Simulation summary

* ordered GdNiSi₂.₅Ge₀.₅ (Amm2): optB88-vdW+U mean density of states in a window of roughly ±0.2 eV centred on E_F 0.280 states/eV per atom, spin polarization P close to the Fermi level 9.02 %, maximum local spin moment 6.889 Bohr magnetons
* β1-Cu₃Al: LDA (VWN) mean density of states in a window of roughly ±0.2 eV centred on E_F 0.265 states/eV per atom, Fermi-surface average of v_F 11.84 10⁵ m/s